Simulation summary

At the r2SCAN meta-GGA level, a Zn atom (bonded to 4 O; 3.68 Å from the defect) at an O vacancy holding two H (charge 0; as two H on metals; the missing O was bonded to 2 Ga and 1 Zn; nearest metals Ga at 1.9 Å, Zn at 2.1 Å, Ga at 2.5 Å, Ga at 3.1 Å and Zn at 3.4 Å) in non-crystalline InGaZnO4 (remark: not checked against measurements; a learned potential made the glass; with the core hole its sign may differ) shows an initial-state Zn 1s binding-energy shift (relative to its element's mean in the defect-free film) of 0.03 eV and an initial-state Zn 1s binding-energy shift (relative to the same atom without the defect) of -0.07 eV.
At the PBEsol ΔSCF on r²SCAN+rVV10 geometries level, a Zr atom (bonded to 4 Cl, and to O of the surface) of intact adsorbed ZrCl4 on α-cristobalite SiO2(101) slab terminated by 2.4 Me3SiO and 2.4 OH groups per nm² of surface (surface coverage 0.61 nm⁻²) (remark: not checked against measurements; one of several forms of this termination; less sure for a transition metal in a compound) shows a core-level Zr 3d5/2 binding-energy shift (relative to Zr bonded to 4 Cl in gaseous ZrCl4) of -1.56 eV.